| compound | theory | spin moment of Re [μB] |
|---|---|---|
| cubic pyrochlore Cd2Re2O7 | r2SCAN+D4 | 0.90 |